{"compound": "GaAl4As4Bi", "space_group": "I-4m2, no. 119", "method": "DFT (PBEsol)", "c33 [GPa]": 96.03, "c44 [GPa]": 43.66, "Hill-averaged Poisson ratio": 0.269, "longitudinal sound velocity vl (polycrystalline) [km/s]": 4.886, "vt (polycrystal) [km/s]": 2.745, "Debye temperature from elastic wave velocities [K]": 313.2}
{"compound": "BaSrPdO2Se", "space_group": "I4/mmm, no. 139", "method": "DFT (PBEsol)", "c33 [GPa]": 82.17, "c44 [GPa]": 17.85, "highest zone-center phonon frequency of the computed cell [1/cm]": 623.5, "Hill-averaged Poisson ratio": 0.307, "longitudinal sound velocity vl (polycrystalline) [km/s]": 4.272, "vt (polycrystal) [km/s]": 2.253}
{"compound": "Zr3TiV4Ge4", "space_group": "I4mm, no. 107", "method": "DFT (PBEsol)", "c33 [GPa]": 318.3, "c44 [GPa]": 98.16, "Hill-averaged Poisson ratio": 0.312, "longitudinal sound velocity vl (polycrystalline) [km/s]": 6.000, "vt (polycrystal) [km/s]": 3.138, "Debye temperature from elastic wave velocities [K]": 414.6}
{"compound": "Nb3VZn2C2", "space_group": "P3m1", "method": "DFT (PBEsol)", "c33 [GPa]": 245.5, "c44 [GPa]": 109.2, "Hill-averaged Poisson ratio": 0.259, "longitudinal sound velocity vl (polycrystalline) [km/s]": 6.409, "vt (polycrystal) [km/s]": 3.656, "Debye temperature from elastic wave velocities [K]": 506.4}
{"compound": "Sc2InYN4", "space_group": "P4mm", "method": "DFT (PBEsol)", "c33 [GPa]": 276.8, "c44 [GPa]": 126.2, "Hill-averaged Poisson ratio": 0.231, "longitudinal sound velocity vl (polycrystalline) [km/s]": 7.624, "vt (polycrystal) [km/s]": 4.509, "Debye temperature from elastic wave velocities [K]": 643.0}
{"compound": "Zr2CuZn6", "space_group": "P6/mmm, no. 191", "method": "DFT (PBEsol)", "c33 [GPa]": 133.7, "c44 [GPa]": 36.20, "Hill-averaged Poisson ratio": 0.317, "longitudinal sound velocity vl (polycrystalline) [km/s]": 4.689, "vt (polycrystal) [km/s]": 2.428, "Debye temperature from elastic wave velocities [K]": 325.1}
{"compound": "SiSbSe3", "space_group": "R-3, no. 148", "method": "rVV10", "c33 [GPa]": 33.27, "c44 [GPa]": 9.95, "Hill-averaged Poisson ratio": 0.292}
{"compound": "V3AlC2", "space_group": "P6_3/mmc, no. 194", "method": "hybrid DFT (HSE06)", "c33 [GPa]": 401.3, "c44 [GPa]": 178.8, "Hill-averaged Poisson ratio": 0.197, "longitudinal sound velocity vl (polycrystalline) [km/s]": 9.194, "vt (polycrystal) [km/s]": 5.649, "Debye temperature from elastic wave velocities [K]": 844.2}
{"compound": "Hf4ZnAlC2", "space_group": "P-6m2", "method": "DFT (PBEsol)", "c33 [GPa]": 240.8, "c44 [GPa]": 60.09, "Hill-averaged Poisson ratio": 0.253, "longitudinal sound velocity vl (polycrystalline) [km/s]": 4.799, "vt (polycrystal) [km/s]": 2.761, "Debye temperature from elastic wave velocities [K]": 361.4}
{"compound": "BaScAu2Ga2", "space_group": "P-3m1", "method": "HISS", "c33 [GPa]": 110.9, "c44 [GPa]": 20.53, "Hill-averaged Poisson ratio": 0.294, "longitudinal sound velocity vl (polycrystalline) [km/s]": 3.686, "vt (polycrystal) [km/s]": 1.992, "Debye temperature from elastic wave velocities [K]": 232.2}
{"compound": "ScIn2AlN4", "space_group": "I-4, no. 82", "method": "DFT (r2SCAN)", "c33 [GPa]": 208.0, "c44 [GPa]": 91.64, "Hill-averaged Poisson ratio": 0.322, "longitudinal sound velocity vl (polycrystalline) [km/s]": 6.719, "vt (polycrystal) [km/s]": 3.440, "Debye temperature from elastic wave velocities [K]": 477.5}
{"compound": "Pt4Pb", "space_group": "I4/m, no. 87", "method": "DFT (PBEsol)", "c33 [GPa]": 233.2, "c44 [GPa]": 8.79, "Hill-averaged Poisson ratio": 0.466, "longitudinal sound velocity vl (polycrystalline) [km/s]": 3.394, "vt (polycrystal) [km/s]": 0.851, "Debye temperature from elastic wave velocities [K]": 113.6}